Simulation summary

## PbTiO2Te in P4/mmm, No. 123
MACE-MPA-0 (machine-learned potential) results
elastic modulus C44: 5.19 GPa
ν_VRH: 0.306

## ordered Ga0.5Al0.5N in P3m1, No. 156, +1.5% uniaxial strain along [1-100]
PET-OMat-S+D3(BJ) (machine-learned potential) results
E_strained − E_unstrained: 2.408 meV per atom
σ (uniaxial, tension positive): 4.690 GPa

## PbMgSSe in P3m1, No. 156
PET-MAD-S 1.6 (machine-learned potential) results
formation energy per atom: -1.0 eV/atom

## Co3Ni2Cu in P-3m1, No. 164
PW91 results
average DOS within approximately ±0.2 eV of the Fermi level: 1.089 states/eV per atom
spin polarization near the Fermi level: -68.38 %
highest spin magnetic moment among all atomic sites: 1.740 μ_B